Relaxed structures from a DFT study of these cases:
- H2 adsorbed on amorphous InGaZnO4 with 6.9 OH per nm², carrying the product of O-H* + MoOCl4 → O-MoOCl3* + HCl
- the reaction MoOCl3* + H2 → MoHOCl2* + HCl on amorphous InGaZnO4 with 6.9 OH per nm², carrying the product of O-H* + MoOCl4 → O-MoOCl3* + HCl
- the reaction MoOCl3* + H2 → MoHCl3(OH)* on amorphous InGaZnO4 with 6.9 OH per nm², carrying the product of O-H* + MoOCl4 → O-MoOCl3* + HCl

They can include metastable forms and reference structures, such as a clean host or a free molecule. Learned potentials proposed many of the starting structures, and made any amorphous part.

A slab (Cl3Ga12H15In12MoO56Zn12), relaxed in r2SCAN+rVV10 with the first 49 atoms held:
111
Lattice="10.829 0 0 0.3179 10.7511 0 0 0 30" pbc="T T F"
H 6.159 1.301 6.038
H 9.985 6.903 6
O 6.706 1.677 6.732
H 1.831 8.44 6.737
O 10.09 6.826 6.95
O 8.868 9.608 7.05
H 6.772 5.285 7.134
O 2.513 8.651 7.381
H 3.297 10.146 7.561
Zn 3.717 7.121 7.902
Zn 6.086 3.032 8.03
O 6.423 4.947 7.963
O 2.601 5.678 8.016
In 7.698 0.346 8.124
Zn 0.766 6.134 8.088
Ga 9.493 8.29 8.071
O 3.888 10.652 8.162
O 5.386 7.717 8.442
O 4.489 2.702 9.114
O 0.259 7.92 9.051
O 1.716 3.176 9.243
Zn 1.709 9.127 9.236
Ga 4.83 9.322 9.173
O 7.258 2.042 9.269
In 2.622 1.39 9.402
H 9.552 5.044 9.396
O 10.501 5.272 9.447
O 6.345 10.305 9.376
O 8.415 7.617 9.45
In 3.377 4.463 9.578
In 6.727 6.307 9.645
O 9.246 10.389 9.787
O 0.994 0.127 9.881
O 3.435 8.629 10.243
In 5.629 1.426 10.6
O 8.09 4.944 10.619
O 4.987 5.459 10.582
Ga 10.218 0.599 10.681
O 9.913 2.411 10.734
Zn 8.079 2.971 10.749
In 10.23 7.105 10.838
In 7.68 9.351 10.783
In 0.573 3.853 10.89
O 3.678 0.929 11.12
O 2.184 5.177 11.183
Zn 4.381 7.154 11.381
O 6.287 7.765 11.385
O 6.467 2.804 11.964
Zn 2.419 8.977 11.968
O 0.584 8.465 11.94
O 6.585 0.096 11.953
O 1.548 2.372 12.204
O 10.391 5.516 12.205
Zn 5.672 4.59 12.294
O 8.796 8.317 12.335
Ga 8.658 4.984 12.433
O 10.035 0.311 12.547
Ga 2.916 1.231 12.835
O 3.301 7.343 12.9
Ga 10.245 9.285 13.115
O 8.87 3.289 13.187
O 7.14 5.707 13.179
Ga 7.161 7.567 13.174
In 2.303 5.439 13.264
O 3.006 10.171 13.289
In 10.728 2.194 13.468
In 6.518 1.311 13.562
O 4.238 4.609 13.655
O 4.414 1.677 13.889
Zn 4.098 8.63 14.135
O 5.952 8.679 14.143
O 0.913 4.094 14.505
O 1.534 1.309 14.665
Ga 4.685 3.264 14.79
O 1.341 6.595 14.772
O 7.541 0.074 14.866
O 8.197 7.791 14.879
O 10.752 9.56 14.906
Zn 1.818 10.192 14.899
O 6.554 2.969 15.028
Ga 8.357 3.388 14.995
H 1.852 7.331 15.181
O 9.72 2.182 15.448
Ga 7.147 9.246 15.436
O 9.095 4.971 15.499
Zn 9.287 0.345 15.589
O 2.816 8.675 15.613
Ga 10.986 5.454 15.681
H 4.387 0.296 16.012
In 1.356 2.698 16.127
Ga 8.461 6.564 16.204
O 3.52 3.211 16.271
H 3.01 8.735 16.559
H 4.958 10.738 16.647
Zn 10.815 8.626 16.736
O 10.203 6.856 16.758
H 3.654 3.917 16.914
O 0.897 4.455 17.173
O 7.182 9.335 17.248
O 7.047 6.512 17.327
O 9.701 10.304 17.411
O 0.695 1.18 17.521
H 6.982 8.461 17.624
H 8.787 9.991 17.659
H 0.4 4.498 17.997
H 7.202 5.986 18.116
Cl 1.536 9.05 18.318
Mo 10.45 0.694 18.858
O 9.384 1.976 18.951
Cl 9.669 9.896 20.234
Cl 1.097 1.175 20.522

A slab (Cl3Ga12H15In12MoO56Zn12), relaxed in r2SCAN+rVV10 with the first 49 atoms held:
111
Lattice="10.829 0 0 0.3179 10.7511 0 0 0 30" pbc="T T F"
H 6.159 1.301 6.038
H 9.985 6.903 6
O 6.706 1.677 6.732
H 1.831 8.44 6.737
O 10.09 6.826 6.95
O 8.868 9.608 7.05
H 6.772 5.285 7.134
O 2.513 8.651 7.381
H 3.297 10.146 7.561
Zn 3.717 7.121 7.902
Zn 6.086 3.032 8.03
O 6.423 4.947 7.963
O 2.601 5.678 8.016
In 7.698 0.346 8.124
Zn 0.766 6.134 8.088
Ga 9.493 8.29 8.071
O 3.888 10.652 8.162
O 5.386 7.717 8.442
O 4.489 2.702 9.114
O 0.259 7.92 9.051
O 1.716 3.176 9.243
Zn 1.709 9.127 9.236
Ga 4.83 9.322 9.173
O 7.258 2.042 9.269
In 2.622 1.39 9.402
H 9.552 5.044 9.396
O 10.501 5.272 9.447
O 6.345 10.305 9.376
O 8.415 7.617 9.45
In 3.377 4.463 9.578
In 6.727 6.307 9.645
O 9.246 10.389 9.787
O 0.994 0.127 9.881
O 3.435 8.629 10.243
In 5.629 1.426 10.6
O 8.09 4.944 10.619
O 4.987 5.459 10.582
Ga 10.218 0.599 10.681
O 9.913 2.411 10.734
Zn 8.079 2.971 10.749
In 10.23 7.105 10.838
In 7.68 9.351 10.783
In 0.573 3.853 10.89
O 3.678 0.929 11.12
O 2.184 5.177 11.183
Zn 4.381 7.154 11.381
O 6.287 7.765 11.385
O 6.467 2.804 11.964
Zn 2.419 8.977 11.968
O 0.585 8.462 11.942
O 6.587 0.097 11.951
O 1.551 2.373 12.205
O 10.39 5.515 12.205
Zn 5.669 4.589 12.298
O 8.798 8.318 12.335
Ga 8.657 4.984 12.433
O 10.036 0.311 12.547
Ga 2.918 1.23 12.837
O 3.304 7.343 12.903
Ga 10.248 9.287 13.116
O 8.869 3.289 13.188
O 7.139 5.707 13.179
Ga 7.163 7.567 13.172
In 2.304 5.439 13.265
O 3.001 10.171 13.289
In 10.728 2.196 13.468
In 6.519 1.312 13.56
O 4.235 4.6 13.658
O 4.416 1.665 13.895
Zn 4.102 8.636 14.129
O 5.956 8.684 14.137
O 0.912 4.1 14.506
O 1.53 1.313 14.666
Ga 4.681 3.253 14.795
O 1.347 6.601 14.778
O 7.547 0.075 14.86
O 8.199 7.792 14.879
O 10.754 9.563 14.908
Zn 1.821 10.197 14.906
O 6.554 2.969 15.028
Ga 8.356 3.39 14.996
H 1.86 7.333 15.187
Ga 7.152 9.248 15.429
O 9.722 2.187 15.45
O 9.094 4.974 15.497
Zn 9.29 0.35 15.591
O 2.84 8.699 15.623
Ga 10.985 5.458 15.682
In 1.348 2.699 16.13
Ga 8.458 6.564 16.205
O 3.518 3.198 16.277
H 3.027 8.745 16.571
Zn 10.808 8.628 16.735
O 10.199 6.858 16.759
H 3.658 3.898 16.925
O 0.895 4.459 17.174
O 7.155 9.357 17.237
O 7.041 6.519 17.323
O 9.693 10.306 17.412
O 0.688 1.178 17.521
H 6.947 8.488 17.62
H 8.777 10.002 17.659
H 0.4 4.506 17.998
H 7.195 6.001 18.118
Cl 1.527 9.048 18.319
Mo 10.447 0.694 18.862
O 9.381 1.975 18.958
Cl 9.665 9.896 20.236
Cl 1.095 1.167 20.527
H 5.829 3.569 23.077
H 5.401 4.172 23.12

A slab (Cl2Ga12H14In12MoO56Zn12), relaxed in r2SCAN+rVV10 with the first 49 atoms held:
109
Lattice="10.829 0 0 0.3179 10.7511 0 0 0 30" pbc="T T F"
H 6.159 1.301 6.038
H 9.985 6.903 6
O 6.706 1.677 6.732
H 1.832 8.44 6.737
O 10.09 6.826 6.95
O 8.868 9.608 7.05
H 6.772 5.285 7.134
O 2.513 8.651 7.381
H 3.297 10.146 7.561
Zn 3.717 7.121 7.902
Zn 6.086 3.032 8.03
O 6.423 4.947 7.963
O 2.601 5.678 8.016
In 7.698 0.346 8.124
Zn 0.766 6.134 8.088
Ga 9.493 8.29 8.071
O 3.888 10.652 8.162
O 5.386 7.717 8.442
O 4.489 2.702 9.114
O 0.259 7.92 9.051
O 1.716 3.176 9.243
Zn 1.709 9.127 9.236
Ga 4.83 9.322 9.173
O 7.258 2.042 9.269
In 2.622 1.39 9.402
H 9.552 5.044 9.396
O 10.501 5.272 9.447
O 8.415 7.617 9.45
O 6.345 10.305 9.376
In 3.377 4.463 9.578
In 6.727 6.307 9.645
O 9.246 10.39 9.787
O 0.994 0.127 9.881
O 3.435 8.628 10.243
In 5.629 1.426 10.6
O 8.09 4.944 10.619
O 4.987 5.459 10.582
Ga 10.218 0.599 10.681
O 9.913 2.411 10.734
Zn 8.079 2.971 10.749
In 10.23 7.105 10.838
In 7.68 9.351 10.783
In 0.573 3.853 10.89
O 3.678 0.929 11.12
O 2.184 5.177 11.183
Zn 4.381 7.154 11.381
O 6.286 7.765 11.385
O 6.467 2.804 11.964
Zn 2.419 8.978 11.968
O 0.573 8.493 11.913
O 6.585 0.091 11.958
O 1.555 2.394 12.234
O 10.405 5.52 12.206
Zn 5.684 4.595 12.277
Ga 8.679 4.964 12.432
O 8.789 8.324 12.352
O 10.045 0.344 12.551
Ga 2.92 1.246 12.851
O 3.273 7.334 12.889
Ga 10.246 9.325 13.084
O 8.925 3.288 13.199
O 7.164 5.693 13.184
Ga 7.163 7.545 13.157
In 2.279 5.426 13.262
O 2.977 10.179 13.301
In 6.514 1.31 13.561
In 10.795 2.204 13.582
O 4.244 4.639 13.62
O 4.424 1.695 13.892
Zn 4.039 8.622 14.124
O 5.897 8.595 14.116
O 0.981 4.074 14.587
O 1.595 1.364 14.739
O 1.19 6.683 14.651
Ga 4.729 3.303 14.754
O 7.426 0.041 14.92
O 8.176 7.785 14.923
O 10.722 9.632 14.882
Zn 1.813 10.254 14.932
O 6.582 2.976 14.997
Ga 8.379 3.365 14.995
H 1.766 7.321 15.119
Ga 7.042 9.194 15.412
O 9.668 2.116 15.478
O 9.129 4.94 15.514
Zn 9.16 0.33 15.662
Ga 0.188 5.455 15.69
O 2.796 8.705 15.655
Ga 8.438 6.503 16.204
In 1.568 2.753 16.311
O 3.703 3.346 16.296
Zn 10.614 8.585 16.52
H 3.124 8.771 16.557
H 3.779 4.16 16.806
O 10.165 6.825 16.81
O 1.201 4.774 17.129
O 6.883 9.247 17.229
O 7.007 6.462 17.311
O 9.3 10.014 17.388
H 8.302 9.728 17.473
H 6.771 8.336 17.564
H 1.268 1.863 17.757
H 0.805 4.916 17.994
H 7.128 5.896 18.079
Cl 1.144 9.621 18.113
O 9.111 1.682 18.731
Mo 9.664 0.143 19.129
O 8.798 10.161 20.063
Cl 0.427 0.623 20.704

A slab (Cl2Ga12H14In12MoO56Zn12), relaxed in r2SCAN+rVV10 with the first 49 atoms held:
109
Lattice="10.829 0 0 0.3179 10.7511 0 0 0 30" pbc="T T F"
H 6.159 1.301 6.038
H 9.985 6.903 6
O 6.706 1.677 6.732
H 1.831 8.44 6.737
O 10.09 6.826 6.95
O 8.868 9.608 7.05
H 6.772 5.285 7.134
O 2.513 8.651 7.381
H 3.297 10.146 7.561
Zn 3.717 7.121 7.902
Zn 6.086 3.032 8.03
O 6.423 4.947 7.963
O 2.601 5.678 8.016
In 7.698 0.346 8.124
Zn 0.766 6.134 8.088
Ga 9.493 8.29 8.071
O 3.888 10.652 8.162
O 5.386 7.717 8.442
O 4.489 2.702 9.114
O 0.259 7.92 9.051
O 1.716 3.176 9.243
Zn 1.709 9.127 9.236
Ga 4.83 9.322 9.173
O 7.258 2.042 9.269
In 2.622 1.39 9.402
H 9.552 5.044 9.396
O 10.501 5.272 9.447
O 6.345 10.305 9.376
O 8.415 7.617 9.45
In 3.377 4.463 9.578
In 6.727 6.307 9.645
O 9.246 10.389 9.787
O 0.994 0.127 9.881
O 3.435 8.629 10.243
In 5.629 1.426 10.6
O 8.09 4.944 10.619
O 4.987 5.459 10.582
Ga 10.218 0.599 10.681
O 9.913 2.411 10.734
Zn 8.079 2.971 10.749
In 10.23 7.105 10.838
In 7.68 9.351 10.783
In 0.573 3.853 10.89
O 3.678 0.929 11.12
O 2.184 5.177 11.183
Zn 4.381 7.154 11.381
O 6.287 7.765 11.385
O 6.467 2.804 11.964
Zn 2.419 8.977 11.968
O 0.584 8.465 11.936
O 6.582 0.095 11.952
O 1.549 2.373 12.218
O 10.394 5.517 12.206
Zn 5.674 4.592 12.291
O 8.797 8.318 12.336
Ga 8.662 4.984 12.433
O 10.038 0.314 12.55
Ga 2.918 1.231 12.835
O 3.298 7.345 12.898
Ga 10.25 9.287 13.111
O 8.879 3.292 13.186
O 7.142 5.704 13.178
Ga 7.16 7.564 13.171
In 2.298 5.443 13.263
O 2.987 10.177 13.294
In 10.736 2.197 13.495
In 6.509 1.31 13.559
O 4.236 4.613 13.649
O 4.408 1.676 13.899
Zn 4.087 8.634 14.133
O 5.94 8.669 14.138
O 0.923 4.1 14.516
O 1.525 1.318 14.7
Ga 4.696 3.271 14.782
O 1.329 6.609 14.765
O 7.509 0.066 14.868
O 8.187 7.789 14.881
O 10.745 9.56 14.908
Zn 1.814 10.201 14.919
O 6.556 2.971 15.02
Ga 8.357 3.386 14.991
H 1.842 7.341 15.176
Ga 7.128 9.234 15.433
O 9.694 2.165 15.451
O 9.096 4.968 15.497
Zn 9.265 0.328 15.558
O 2.827 8.693 15.623
Ga 10.984 5.463 15.686
In 1.426 2.735 16.147
Ga 8.451 6.556 16.202
O 3.57 3.239 16.29
H 3.001 8.737 16.574
Zn 10.794 8.629 16.747
O 10.188 6.86 16.758
H 3.705 3.964 16.91
O 0.923 4.497 17.175
O 7.143 9.346 17.244
O 7.032 6.514 17.318
O 9.627 10.295 17.407
O 0.76 1.313 17.591
H 6.947 8.475 17.63
H 8.698 9.977 17.622
H 0.414 4.515 17.993
H 7.18 5.983 18.107
Cl 1.499 9.116 18.298
Mo 10.316 0.819 18.741
O 9.468 2.23 19.036
H 0.626 0.861 19.99
Cl 9.674 10.161 20.34

A slab (Cl3Ga12H15In12MoO56Zn12), relaxed in r2SCAN+rVV10 with the first 49 atoms held:
111
Lattice="10.829 0 0 0.3179 10.7511 0 0 0 30" pbc="T T F"
H 6.159 1.301 6.038
H 9.985 6.903 6
O 6.706 1.677 6.732
H 1.831 8.44 6.737
O 10.09 6.826 6.95
O 8.868 9.608 7.05
H 6.772 5.285 7.134
O 2.513 8.651 7.381
H 3.297 10.146 7.561
Zn 3.717 7.121 7.902
Zn 6.086 3.032 8.03
O 6.423 4.947 7.963
O 2.601 5.678 8.016
In 7.698 0.346 8.124
Zn 0.766 6.134 8.088
Ga 9.493 8.29 8.071
O 3.888 10.652 8.162
O 5.386 7.717 8.442
O 4.489 2.702 9.114
O 0.259 7.92 9.051
O 1.716 3.176 9.243
Zn 1.709 9.127 9.236
Ga 4.83 9.322 9.173
O 7.258 2.042 9.269
In 2.622 1.39 9.402
H 9.552 5.044 9.396
O 10.501 5.272 9.447
O 6.345 10.305 9.376
O 8.415 7.617 9.45
In 3.377 4.463 9.578
In 6.727 6.307 9.645
O 9.246 10.389 9.787
O 0.994 0.127 9.881
O 3.435 8.629 10.243
In 5.629 1.426 10.6
O 8.09 4.944 10.619
O 4.987 5.459 10.582
Ga 10.218 0.599 10.681
O 9.913 2.411 10.734
Zn 8.079 2.971 10.749
In 10.23 7.105 10.838
In 7.68 9.351 10.783
In 0.573 3.853 10.89
O 3.678 0.929 11.12
O 2.184 5.177 11.183
Zn 4.381 7.154 11.381
O 6.287 7.765 11.385
O 6.467 2.804 11.964
Zn 2.419 8.977 11.968
O 0.584 8.462 11.942
O 6.587 0.097 11.951
O 1.551 2.373 12.205
O 10.39 5.516 12.205
Zn 5.669 4.589 12.298
O 8.798 8.318 12.335
Ga 8.657 4.984 12.433
O 10.036 0.311 12.547
Ga 2.918 1.23 12.837
O 3.303 7.343 12.903
Ga 10.248 9.287 13.116
O 8.869 3.289 13.188
O 7.139 5.707 13.179
Ga 7.163 7.567 13.172
In 2.304 5.439 13.265
O 3.001 10.171 13.289
In 10.728 2.196 13.467
In 6.519 1.312 13.56
O 4.235 4.6 13.658
O 4.416 1.665 13.895
Zn 4.101 8.636 14.129
O 5.955 8.684 14.137
O 0.912 4.1 14.506
O 1.53 1.313 14.666
Ga 4.681 3.253 14.795
O 1.348 6.6 14.779
O 7.547 0.075 14.859
O 8.198 7.791 14.88
O 10.754 9.562 14.908
Zn 1.821 10.197 14.906
O 6.554 2.968 15.028
Ga 8.356 3.39 14.996
H 1.86 7.333 15.188
O 9.722 2.187 15.45
Ga 7.152 9.248 15.43
O 9.094 4.973 15.498
Zn 9.29 0.349 15.59
O 2.84 8.699 15.624
Ga 10.986 5.458 15.682
In 1.348 2.699 16.129
Ga 8.458 6.564 16.206
O 3.518 3.199 16.277
H 3.027 8.746 16.572
Zn 10.808 8.629 16.735
O 10.2 6.858 16.759
H 3.656 3.902 16.922
O 0.895 4.458 17.174
O 7.154 9.358 17.238
O 7.042 6.518 17.325
O 9.692 10.306 17.412
O 0.689 1.177 17.52
H 6.947 8.488 17.62
H 8.776 10.003 17.659
H 0.399 4.505 17.998
H 7.199 6.003 18.122
Cl 1.525 9.048 18.321
Mo 10.446 0.696 18.86
O 9.382 1.978 18.953
Cl 9.662 9.903 20.237
Cl 1.093 1.171 20.526
H 5.742 3.599 23.049
H 5.384 4.234 23.186

A slab (Cl3Ga12H15In12MoO56Zn12), relaxed in r2SCAN+rVV10 with the first 49 atoms held:
111
Lattice="10.829 0 0 0.3179 10.7511 0 0 0 30" pbc="T T F"
H 6.159 1.301 6.038
H 9.985 6.903 6
O 6.706 1.677 6.732
H 1.831 8.44 6.737
O 10.09 6.826 6.95
O 8.868 9.608 7.05
H 6.772 5.285 7.134
O 2.513 8.651 7.381
H 3.297 10.146 7.561
Zn 3.717 7.121 7.902
Zn 6.086 3.032 8.03
O 6.423 4.947 7.963
O 2.601 5.678 8.016
In 7.698 0.346 8.124
Zn 0.766 6.134 8.088
Ga 9.493 8.29 8.071
O 3.888 10.652 8.162
O 5.386 7.717 8.442
O 4.489 2.702 9.114
O 0.259 7.92 9.051
O 1.716 3.176 9.243
Zn 1.709 9.127 9.236
Ga 4.83 9.322 9.173
O 7.258 2.042 9.269
In 2.622 1.39 9.402
H 9.552 5.044 9.396
O 10.501 5.272 9.447
O 6.345 10.305 9.376
O 8.415 7.617 9.45
In 3.377 4.463 9.578
In 6.727 6.307 9.645
O 9.246 10.389 9.787
O 0.994 0.127 9.881
O 3.435 8.629 10.243
In 5.629 1.426 10.6
O 8.09 4.944 10.619
O 4.987 5.459 10.582
Ga 10.218 0.599 10.681
O 9.913 2.411 10.734
Zn 8.079 2.971 10.749
In 10.23 7.105 10.838
In 7.68 9.351 10.783
In 0.573 3.853 10.89
O 3.678 0.929 11.12
O 2.184 5.177 11.183
Zn 4.381 7.154 11.381
O 6.287 7.765 11.385
O 6.467 2.804 11.964
Zn 2.419 8.977 11.968
O 0.585 8.459 11.947
O 6.589 0.097 11.951
O 1.549 2.373 12.198
O 10.389 5.515 12.206
Zn 5.671 4.59 12.296
O 8.798 8.319 12.336
Ga 8.657 4.983 12.434
O 10.036 0.31 12.547
Ga 2.916 1.231 12.838
O 3.305 7.343 12.904
Ga 10.248 9.286 13.12
O 8.87 3.287 13.189
O 7.14 5.708 13.179
Ga 7.164 7.568 13.172
In 2.303 5.443 13.264
O 3.004 10.169 13.288
In 10.728 2.194 13.462
In 6.521 1.31 13.559
O 4.235 4.602 13.654
O 4.419 1.665 13.893
Zn 4.104 8.638 14.129
O 5.959 8.685 14.141
O 0.917 4.102 14.504
O 1.542 1.318 14.646
Ga 4.683 3.255 14.788
O 1.348 6.602 14.782
O 7.546 0.08 14.872
O 8.204 7.791 14.878
O 10.754 9.568 14.914
Zn 1.823 10.203 14.906
O 6.556 2.971 15.018
Ga 8.361 3.385 14.999
H 1.862 7.334 15.191
Ga 7.157 9.246 15.435
O 9.734 2.186 15.452
O 9.097 4.97 15.495
Zn 9.287 0.353 15.61
O 2.84 8.705 15.624
Ga 10.987 5.455 15.684
In 1.358 2.696 16.117
Ga 8.457 6.56 16.202
O 3.526 3.197 16.274
H 3.026 8.743 16.572
Zn 10.814 8.622 16.725
O 10.197 6.854 16.76
H 3.667 3.894 16.924
O 0.888 4.442 17.174
O 7.167 9.344 17.243
H 6.887 1.755 17.342
O 7.035 6.5 17.313
O 9.732 10.326 17.434
O 0.759 1.116 17.477
H 6.949 8.474 17.62
H 8.828 10.026 17.71
H 7.285 1.855 17.965
H 0.384 4.477 17.994
H 7.188 5.975 18.104
Cl 1.532 8.985 18.33
Mo 10.56 0.673 18.866
O 9.573 2.013 19.013
Cl 9.716 9.938 20.258
Cl 1.282 1.061 20.482

A slab (Cl3Ga12H13In12MoO56Zn12), relaxed in r2SCAN+rVV10 with the first 49 atoms held:
109
Lattice="10.829 0 0 0.3179 10.7511 0 0 0 30" pbc="T T F"
H 6.159 1.301 6.038
H 9.985 6.903 6
O 6.706 1.677 6.732
H 1.832 8.44 6.737
O 10.09 6.826 6.95
O 8.868 9.608 7.05
H 6.772 5.285 7.134
O 2.513 8.651 7.381
H 3.297 10.146 7.561
Zn 3.717 7.121 7.902
Zn 6.086 3.032 8.03
O 6.423 4.947 7.963
O 2.601 5.678 8.016
In 7.698 0.346 8.124
Zn 0.766 6.134 8.088
Ga 9.493 8.29 8.071
O 3.888 10.652 8.162
O 5.386 7.717 8.442
O 4.489 2.702 9.114
O 0.259 7.92 9.051
O 1.716 3.176 9.243
Zn 1.709 9.127 9.236
Ga 4.83 9.322 9.173
O 7.258 2.042 9.269
In 2.622 1.39 9.402
H 9.552 5.044 9.396
O 10.501 5.272 9.447
O 8.415 7.617 9.45
O 6.345 10.305 9.376
In 3.377 4.463 9.578
In 6.727 6.307 9.645
O 9.246 10.39 9.787
O 0.994 0.127 9.881
O 3.435 8.628 10.243
In 5.629 1.426 10.6
O 8.09 4.944 10.619
O 4.987 5.459 10.582
Ga 10.218 0.599 10.681
O 9.913 2.411 10.734
Zn 8.079 2.971 10.749
In 10.23 7.105 10.838
In 7.68 9.351 10.783
In 0.573 3.853 10.89
O 3.678 0.929 11.12
O 2.184 5.177 11.183
Zn 4.381 7.154 11.381
O 6.286 7.765 11.385
O 6.467 2.804 11.964
Zn 2.419 8.978 11.968
O 0.584 8.464 11.941
O 6.586 0.097 11.951
O 1.551 2.373 12.208
O 10.39 5.516 12.205
Zn 5.67 4.589 12.298
O 8.798 8.318 12.336
Ga 8.657 4.984 12.433
O 10.036 0.312 12.547
Ga 2.919 1.23 12.835
O 3.303 7.343 12.902
Ga 10.247 9.288 13.116
O 8.869 3.29 13.188
O 7.139 5.707 13.179
Ga 7.162 7.567 13.172
In 2.303 5.439 13.265
O 2.999 10.172 13.289
In 10.728 2.196 13.47
In 6.519 1.312 13.56
O 4.234 4.6 13.657
O 4.415 1.665 13.895
Zn 4.101 8.635 14.128
O 5.955 8.685 14.136
O 0.912 4.1 14.507
O 1.525 1.312 14.673
Ga 4.68 3.253 14.795
O 1.344 6.602 14.775
O 7.545 0.076 14.861
O 8.197 7.792 14.88
O 10.752 9.564 14.908
Zn 1.82 10.196 14.906
O 6.553 2.97 15.027
Ga 8.355 3.392 14.995
H 1.857 7.335 15.184
Ga 7.15 9.249 15.429
O 9.72 2.189 15.451
O 9.094 4.975 15.497
Zn 9.288 0.351 15.59
O 2.839 8.698 15.622
Ga 10.985 5.46 15.681
In 1.347 2.702 16.133
Ga 8.458 6.565 16.207
O 3.518 3.197 16.277
H 3.026 8.745 16.569
Zn 10.805 8.631 16.736
O 10.199 6.86 16.76
H 3.661 3.893 16.929
O 0.898 4.465 17.173
O 7.148 9.357 17.237
O 7.042 6.515 17.326
O 9.69 10.31 17.412
O 0.68 1.195 17.535
H 6.941 8.488 17.62
H 8.774 10.006 17.66
H 0.408 4.518 18
H 7.203 6.005 18.125
Cl 1.527 9.061 18.314
Mo 10.438 0.696 18.869
O 9.365 1.97 18.972
Cl 9.662 9.884 20.234
Cl 1.079 1.165 20.542

A slab (Cl3Ga12H15In12MoO56Zn12), relaxed in r2SCAN+rVV10 with the first 49 atoms held:
111
Lattice="10.829 0 0 0.3179 10.7511 0 0 0 30" pbc="T T F"
H 6.159 1.301 6.038
H 9.985 6.903 6
O 6.706 1.677 6.732
H 1.832 8.44 6.737
O 10.09 6.826 6.95
O 8.868 9.608 7.05
H 6.772 5.285 7.134
O 2.513 8.651 7.381
H 3.297 10.146 7.561
Zn 3.717 7.121 7.902
Zn 6.086 3.032 8.03
O 6.423 4.947 7.963
O 2.601 5.678 8.016
In 7.698 0.346 8.124
Zn 0.766 6.134 8.088
Ga 9.493 8.29 8.071
O 3.888 10.652 8.162
O 5.386 7.717 8.442
O 4.489 2.702 9.114
O 0.259 7.92 9.051
O 1.716 3.176 9.243
Zn 1.709 9.127 9.236
Ga 4.83 9.322 9.173
O 7.258 2.042 9.269
In 2.622 1.39 9.402
H 9.552 5.044 9.396
O 10.501 5.272 9.447
O 8.415 7.617 9.45
O 6.345 10.305 9.376
In 3.377 4.463 9.578
In 6.727 6.307 9.645
O 9.246 10.39 9.787
O 0.994 0.127 9.881
O 3.435 8.628 10.243
In 5.629 1.426 10.6
O 8.09 4.944 10.619
O 4.987 5.459 10.582
Ga 10.218 0.599 10.681
O 9.913 2.411 10.734
Zn 8.079 2.971 10.749
In 10.23 7.105 10.838
In 7.68 9.351 10.783
In 0.573 3.853 10.89
O 3.678 0.929 11.12
O 2.184 5.177 11.183
Zn 4.381 7.154 11.381
O 6.286 7.765 11.385
O 6.467 2.804 11.964
Zn 2.419 8.978 11.968
O 0.585 8.468 11.931
O 6.582 0.093 11.953
O 1.545 2.371 12.229
O 10.396 5.515 12.204
Zn 5.667 4.591 12.295
O 8.797 8.316 12.335
Ga 8.661 4.985 12.431
O 10.036 0.316 12.553
Ga 2.922 1.231 12.829
O 3.293 7.345 12.894
Ga 10.252 9.287 13.108
O 8.882 3.297 13.187
O 7.138 5.704 13.177
Ga 7.159 7.564 13.174
In 2.283 5.45 13.261
O 2.984 10.179 13.3
In 10.739 2.199 13.517
In 6.506 1.312 13.558
O 4.22 4.615 13.651
O 4.414 1.684 13.875
Zn 4.077 8.625 14.138
O 5.93 8.655 14.155
O 0.951 4.096 14.531
O 1.506 1.319 14.732
O 1.264 6.626 14.721
Ga 4.692 3.28 14.778
O 7.483 0.069 14.883
O 8.193 7.799 14.876
O 10.745 9.569 14.905
Zn 1.824 10.207 14.927
O 6.549 2.972 15.023
Ga 8.348 3.396 14.99
H 1.794 7.339 15.146
Ga 7.121 9.229 15.442
Zn 9.252 0.331 15.535
O 9.668 2.168 15.452
O 9.093 4.982 15.487
O 2.778 8.644 15.605
Ga 10.976 5.462 15.687
In 1.488 2.761 16.163
Ga 8.455 6.569 16.203
O 3.624 3.227 16.324
H 3.018 8.656 16.54
Zn 10.784 8.646 16.727
O 10.19 6.875 16.767
H 4.005 2.609 16.965
O 0.873 4.49 17.174
O 7.03 6.549 17.307
O 7.217 9.342 17.255
O 9.633 10.314 17.399
Cl 3.95 0.222 17.574
O 0.766 1.342 17.61
H 8.699 9.972 17.598
H 7.005 8.482 17.658
H 3.077 10.545 17.937
H 0.362 4.501 17.99
H 7.105 5.938 18.045
Cl 1.481 9.127 18.338
Mo 10.247 0.905 18.696
O 9.381 2.321 18.893
H 0.511 0.996 19.984
Cl 9.587 10.294 20.324
